Calculated properties

- monoclinic K3Ac2BiSe6 [C2/m, monoclinic]: r2SCAN+rVV10 average Bader charge of K 0.80 e, average Bader charge of Bi 1.20 e, average Bader charge of Ac 2.00 e, average Bader charge of Se -1.27 e
- double perovskite NiMnIn2O6: r2SCAN+U electron DOS effective mass 1.5 m_0, Nc at 300 K 4.8e+19 cm⁻³, separation between the lowest conduction band and the next one of the same spin 0.18 eV, exchange splitting between the conduction band minima of the two spin channels 0.48 eV, hole effective mass mh* 1.6 m_0, valence band DOS mass 1.5 m_0
- tetragonal Ni4IrPd3 [I4/mmm, tetragonal]: DFT (r2SCAN) magnetic polarization J 0.64 T, spin polarization at the Fermi level -63 %
- Co2Ge3Se3 [R-3]: r2SCAN shifted to the HSE06 gap refractive index in the long-wavelength limit 3.92, high-frequency dielectric constant 15.4, RI at 589 nm 5.07, optical birefringence (λ → ∞) 0.008, birefringence Δn at 589 nm 0.022, E_onset (direct absorption, α = 1/μm) 1.35 eV
- tetragonal Hf3Fe2In [P4/mmm, tetragonal]: DFT (r2SCAN) bare intraband plasma frequency ħω_p 3.82 eV, unscreened plasma energy (minimum over polarisation directions) 3.23 eV, lowest plasmon energy ħω_pl 14.86 eV, opaque-surface solar absorptance α_sol 47 %, T_vis of a 10 nm film 20 %, width of the hyperbolic region 0.00 eV
- orthorhombic LiTlPtO4 [Imma, orthorhombic]: DFT (r2SCAN) non-SOC r2SCAN band gap 1.60 eV
- monoclinic V6CoIr5 [C2/m, monoclinic]: DFT (r2SCAN) V 3d PDOS per atom integrated over occupied states 3.9, EF-referenced center of mass of the occupied V 3d partial DOS -2.42 eV, Co 3d PDOS per atom integrated over occupied states 7.8, EF-referenced center of mass of the occupied Co 3d partial DOS -2.33 eV, Ir 5d PDOS per atom integrated over occupied states 7.9, EF-referenced center of mass of the occupied Ir 5d partial DOS -3.88 eV
- triclinic C22H20CuN4O6 [P-1, triclinic]: r2SCAN+rVV10 shifted to the HSE06 gap E_onset (direct absorption, α = 1/μm) 3.36 eV, calculated absorption onset energy minus bandgap 0.03 eV, E_onset (direct absorption, α = 10/μm) 4.85 eV, optical absorption coefficient for vertical transitions at a wavelength of 589 nm 0.00 per μm, ideal solar cell efficiency for a 0.5 μm thick absorber with direct absorption only 0.5 %
- trigonal SrTi8S16 [P-3m1, trigonal]: r2SCAN+rVV10 ε2^inter(0.5 eV) 0.32, ε2^inter(0.75 eV) 0.49, ε2^inter(1 eV) 6.6, ε2^inter(1.25 eV) 6.5, ε2^inter(1.5 eV) 6.7, ε2^inter(2 eV) 9.9
- tetragonal Fr2AsCl5 [I4mm, tetragonal]: r2SCAN+rVV10 mh* (ab plane) 2.0 m_0
- LaPt2Ge2 [P21/m]: DFT (r2SCAN) density of states at the Fermi energy 0.49 per eV per atom
- tetragonal CaPtCuSi2 [I-4m2, tetragonal]: DFT (r2SCAN) bulk modulus B 118 GPa
- orthorhombic V5Ru6Pt [Immm, orthorhombic]: DFT (r2SCAN) formation energy from the elements -0.29 eV atom⁻¹
- cubic Yb2TcH6 [Fm-3m, cubic]: DFT (r2SCAN) Vzz at the Tc nucleus -0.12 ×10²¹ V/m², Tc quadrupolar asymmetry parameter ηQ 0.39, size of the Tc NMR quadrupolar coupling CQ 0.382 MHz, highest Tc NQR frequency 0.063 MHz, Vzz at the H nucleus 0.76 ×10²¹ V/m², H quadrupolar asymmetry parameter ηQ 0.00
- orthorhombic La2CuSn4 [Amm2, orthorhombic]: DFT (r2SCAN) stiffness coefficient c44 41.3 GPa, stiffness coefficient c55 46.3 GPa, stiffness coefficient c66 47.1 GPa
- monoclinic C12H12CoN4O4 [C2/c, monoclinic]: r2SCAN+rVV10 ΔE_hull 161 meV atom⁻¹, cohesive energy Ec 5.06 eV atom⁻¹, crystal density 1.76 g/cm^3
- trigonal Ba3CeU2O9 [P3m1, trigonal]: r2SCAN+U volume 18.0 Å^3/atom
- tetragonal PtAgAu2 [P4/mmm, tetragonal]: DFT (r2SCAN) Vzz at the Ag nucleus -2.74 ×10²¹ V/m², Ag quadrupolar asymmetry parameter ηQ 0.00
- Mn2GeO4 [Pbam]: r2SCAN+U ⟨V_Bader⟩(Mn) 9.8 Å³, ⟨V_Bader⟩(Ge) 6.3 Å³, ⟨V_Bader⟩(O) 11.6 Å³
- orthorhombic Zr2PdPt [Pmn2_1, orthorhombic]: DFT (r2SCAN) volume-normalized absorption cross section of a small nanosphere in water (400–700 nm) 16 μm²/μm³, volume-normalized absorption cross section of a small nanosphere in water (700–1350 nm) 5.2 μm²/μm³
- orthorhombic La2Mg4PdAu [Amm2, orthorhombic]: DFT (r2SCAN) bulk resistivity times mean free path along the axis where the product is largest 31.0 ×10⁻¹⁶ Ω m²
- Zn2MnSbO6 [P21/m]: hybrid DFT (HSE06) magnitude of the largest Mn magnetic moment within atomic spheres 3.35 μ_B
- CeTbAgS4 [Imma]: r2SCAN+rVV10 shifted to the HSE06 gap (remark: 4f levels left out) calculated absorption onset energy minus bandgap 0.19 eV, E_onset (direct absorption, α = 10/μm) 2.35 eV, optical absorption coefficient for vertical transitions at a wavelength of 589 nm 0.40 per μm, ideal solar cell efficiency for a 0.5 μm thick absorber with direct absorption only 18.0 %
- orthorhombic Ba3Pd3Sn2 [Pnma, orthorhombic]: DFT (r2SCAN) calculated SOC-corrected band gap 0.00 eV